DFT results

At the harmonic transition-state theory on r²SCAN+rVV10//rev-vdW-DF2 level, the reaction Ir(EtCp)(CO)2* → Ir(CO)2* + (EtCp)* on Ir(111) (remark: the same calculation in rev-vdW-DF2 missed its lab check on barriers; an adsorbate's ring lies on the surface, and has nearly left its metal) shows a log10(kf/s⁻¹) at 200 °C of 9.0, a log10(kf/s⁻¹) at 300 °C of 9.7 and a log10(kf/s⁻¹) at 400 °C of 10.2.